DFT results

BaCuSi (P63/mmc) / r2SCAN+rVV10 / G-modulus: 24 GPa / Young's modulus: 62 GPa
La₂Zr₂O₅Se₂ (I4/mmm) / r2SCAN / G-modulus: 51 GPa / Young's modulus: 132 GPa